Simulation summary

formula & case & theory & remark & isotropic ⁹¹Zr hyperfine coupling a [MHz] \\
\hline
monoclinic ZrO$_{2}$ & Zr-site Pd (Pd$_{\mathrm{Zr}}$), charge +1, spin 1/2, about C1 symmetry, nucleus: Zr with 7 O at 2.03 to 2.39 Å, 2.39 Å from the atom with the most spin & DD-PBE0 on HSE06 geometries & hardly checked against measurements for such a metal; a lower, rearranged state exists; the isotropic part is numerically unsure by about 3 MHz; the isotropic part lacks core polarization & 6.75 \\